Simulation summary

Zn₂AuInO₄ (space group P6̄m2) | r²SCAN | mass fraction released as Zn in the first step 12.9 %
TlZn₂AuO₄ (space group R3̄m) | r²SCAN | mass fraction released as Zn in the first step 11.0 %